B3 zinc(II) oxide
functional: DFT (PBE)
bulk modulus B: 130 GPa
experimental value: ZnO (zincite, P63mc): bulk modulus 141.1 GPa (adiabatic)

In4GaP5 in Imm2
functional: DFT (PBE)
remark: doubtful: it includes the strain energy of another functional's geometry
enthalpy of formation: -0.25 eV per atom

tetragonal HfWSn2Si4O16 in P-4m2, tetragonal, neutral tungsten-on-silicon antisite (site 2 of 3), 24-atom cell, from the pure elements
functional: DFT (PBEsol)
formation energy E_f: 5.13 eV

SiGe in R-3m, (0001) surface, 6.5 Å film, hydrogen-capped
functional: DFT (PBE)
electron affinity (EA): 3.50 eV

RuCoNiAl3 in P3m1
functional: MACE-MPA-0 (machine-learned potential)
bulk modulus B: 182 GPa

SrH4O3 in Pmc21, Y substituting for Sr, 1 in 4
functional: DFT-LDA
theoretical maximum bandgap in the neighbourhood of the Fermi energy: 4.270 eV
theoretical energy of the lowest unoccupied state relative to the highest occupied state: 0.000 eV

monoclinic Ga2Al3As4Sb in Cm, monoclinic, neutral missing arsenic atom (site 2 of 4), 30-atom cell, from the pure elements
functional: DFT (PBEsol)
remark: doubtful: it includes the strain energy of another functional's geometry
formation energy E_f: 3.87 eV

W3MoS2Se6 in P3m1, I substituting for S (next to 3 Mo), 1 in 6
functional: MACE-MPA-0 (machine-learned potential)
remark: doubtful: it includes the strain energy of another functional's geometry
ΔE_sub: 1.33 eV

tetragonal Ba2SrPbHf4O12 in I4/mmm, tetragonal
functional: HSE06 hybrid DFT
theoretical bandgap energy: 5.25 eV

FeB in Pnma
functional: DFT (PBEsol)
enthalpy of formation: -0.45 eV per atom
experimental value: formation enthalpy -71.13 kJ/mol (298 K)

4H-Ag in P63/mmc, (0001) surface, 7.2 Å film
functional: DFT (PBE)
mean distance to the closest neighbouring atom: 2.917 angstrom
height difference between the highest and lowest nuclei in the film: 4.779 angstrom
shortest nearest-neighbor distance: 2.917 angstrom

(100)-oriented tetragonal SrPd2As2 surface in P4/nmm, tetragonal, 4.5 Å film
functional: optB86b-vdW
work function: 4.11 eV

cubic aluminium antimonide
functional: DFT (PBE)
remark: doubtful: it includes the strain energy of another functional's geometry
enthalpy of formation: -0.18 eV per atom
experimental value: formation enthalpy -0.261 eV/atom (zincblende, 298.15 K)

beta-Si3N4 in P63/m, C substituting for N (site 2 of 2), 1 in 16
functional: HSE06@PBE
theoretical maximum bandgap in the neighbourhood of the Fermi energy: 3.187 eV
theoretical energy of the lowest unoccupied state relative to the highest occupied state: 1.926 eV
net μ_spin per cell: 1 μ_B
largest single-site spin moment (m_max): 0.226 μ_B
experimental value: undoped Si3N4 (amorphous): band gap 5.0 eV (stoichiometric)

monoclinic Co2PtNiSi4 in Pm, monoclinic
functional: r2SCAN meta-GGA
density of states within about 0.4 eV of the Fermi energy: 0.249 states/eV per atom

(11-20)-oriented trigonal GaAl2Sb3 surface in P3m1, trigonal, 6.6 Å film
functional: DFT-LDA
electron affinity (EA): 4.80 eV

CdAs, (010)-oriented slab, about 8 Å thick
functional: HSE06 hybrid DFT
theoretical bandgap energy: 1.27 eV

trigonal GaAl5P3As3 in P3m1, trigonal
functional: HSE06@PBE
theoretical maximum bandgap in the neighbourhood of the Fermi energy: 2.027 eV
theoretical energy of the lowest unoccupied state relative to the highest occupied state: 2.027 eV

trigonal Si2GeSn in P3m1, trigonal
functional: DFT (PBEsol)
mean atomic volume: 24.0 Å³ per atom

(010)-oriented columbite titania surface, 5.5 Å film
functional: Buckingham (force field)
E_surf: 1.83 J m-2
experimental value: TiO2 (rutile, P42/mnm): mean surface energy 2.2 J/m² (anhydrous surface)

(10-10)-oriented trigonal MnFe2 surface in P-3m1, trigonal, 6.8 Å film
functional: DFT (PBEsol)
E_surf: 3.18 J m-2

rhombohedral ScSbSeTe2 in R3m, rhombohedral, 2D form, 1 layer
functional: r2SCAN+D3(BJ)
cleavage energy Ecl: 0.36 J m-2

stishovite (silicon dioxide) in P42/mnm, tetragonal, neutral missing silicon atom, 24-atom cell, O-rich
functional: DFT-LDA
remark: doubtful
formation energy E_f: 5.34 eV

(11-20)-oriented trigonal HgZnSSe surface in P3m1, trigonal, 6.1 Å film
functional: HSE06 hybrid DFT
electron affinity (EA): 3.82 eV